crystal, symmetry, case, theory, remark, highest optical phonon frequency at Γ [1/cm]
C, -, atomically thin sheet, r²SCAN, without LO-TO splitting, 1599
SbBr3, C2/m, [100] axis strained uniaxially by -2.4%, PET-MAD-S 1.6+D3(BJ) (machine-learned potential), without LO-TO splitting, 198
In4Al4As7Sb, Pm, -, MACE-MPA-0 (machine-learned potential), without LO-TO splitting, 336
Zn2SeTe, R3m, "(0001)-plane biaxial strain: -3%, cell clamped out of plane", PET-MAD-S 1.6 (machine-learned potential), without LO-TO splitting, 226
HfZrGe2O8, C2/m, -, MACE-MPA-0 (machine-learned potential), without LO-TO splitting, 751
PtCoSi4, R-3m, -, MACE-MPA-0 (machine-learned potential), without LO-TO splitting, 357
Pb2CdSeTe2, P-3m1, -, PET-OMat-S (machine-learned potential), without LO-TO splitting, 129
GaAl, R-3m, (0001) in-plane biaxial strain of -2%, GGA-PBEsol, "doubtful: the k-mesh, or the interpolation on it, may be too coarse; without LO-TO splitting", 233
In2PAs, P-4m2, (100) in-plane biaxial strain of +1%, GFN1-xTB (tight binding), without LO-TO splitting, 322
In6AlP3Sb4, R3m, at 0.5 GPa, GGA-PBEsol, without LO-TO splitting, 319
CuBiCl4, C2/m, -, PET-OMAD-S+D3(BJ) (machine-learned potential), without LO-TO splitting, 249
CSi3O8, Cmmm, -, SevenNet-0+D3(BJ) (machine-learned potential), without LO-TO splitting, 1041